formula & space group & functional & remark & energy of mixing from ZrTe2 and ZrS2 in the P63mc structure [meV/atom] \\
\hline
Zr4TeS7 & Cm & r2SCAN & doubtful: it includes the strain energy of another functional's geometry & 6.353 \\